Computed values

Crystal & Case & Functional & Remark & Zr 3d5/2 core ionization energy (relative to the vacuum level of the surface with no adsorbate, calibrated using one experimental peak) [eV] \\
\hline
OH-terminated m-ZrO$_2$($\bar{1}$11) (4.5 bridging OH nm⁻²) & surface Zr atom (bonded to 6 O, and to Cl of the adsorbate; 1.6 Å below the adsorbate-free surface's top heavy atom; one of 2 alike) beside the adsorbed product of the step O-H* + TiCl4 → O-TiCl3* + HCl, adsorption density 0.75 nm⁻² & HSE06 ΔSCF on r2SCAN+rVV10 geometries & its lab check passed, but had no case like this; its calibration, in a metal, may not carry over; the product may have lower forms; less sure for a transition metal in a compound & 186.18 \\